{"formula": "dication [Sc(NH₃)(OH)(H₂O)₄]²⁺ in water", "case": "octahedral, singlet", "xc": "ωB97M-V/SMD//B3LYP-D4 with no outer waters", "Sc IAO atomic charge [e]": 1.42, "intrinsic atomic orbital charge on the ammonia ligand [e]": 0.21, "average H2O ligand charge (IAO) [e]": 0.19, "partial charge on the hydroxide ligand from intrinsic atomic orbital analysis [e]": -0.41, "q_IAO(most positive H) [e]": 0.447}
{"formula": "aqueous [Sc(NH2OH)(H2O)6]³⁺", "case": "capped octahedral, singlet, ligand bound by 1 O on N, protonated at amine N; ligand, in any protonation state: hydroxylamine", "xc": "ωB97M-V/SMD//B3LYP-D4 with no outer waters", "Sc IAO atomic charge [e]": 1.49, "IAO charge on the NH₂OH ligand [e]": 0.34, "average H2O ligand charge (IAO) [e]": 0.19, "q_IAO(most positive H) [e]": 0.444}